Mo at the Ga position in wurtzite GaN (P6$_3$mc, No. 186) (charge +2, spin 1/2, about Cs symmetry, nucleus: Ga with 4 N at 1.92 to 2.03 Å, 3.22 Å from the atom with the most spin, mean of 2 alike) was studied in DD-PBE0 on HSE06 geometries (remark: the isotropic part lacks core polarization), where its isotropic ⁶⁹Ga hyperfine coupling a equals 76.9 MHz and its axial ⁶⁹Ga hyperfine coupling b (A∥ = a + 2b) equals 4.81 MHz.
Interstitial C in beta-Ga2O3 (C2/m) (charge +1, spin 1/2, about C1 symmetry, nucleus: Ga with 6 O at 1.91 to 2.10 Å, 2.76 Å from the atom with the most spin) was studied in r²SCAN on HSE06 geometries (remark: this charge is never the stable one; the isotropic part lacks core polarization; in a test radical the isotropic part was over 25% off the all-electron value), where its isotropic ⁶⁹Ga hyperfine coupling a equals 104 MHz and its axial ⁶⁹Ga hyperfine coupling b (A∥ = a + 2b) equals 2.35 MHz.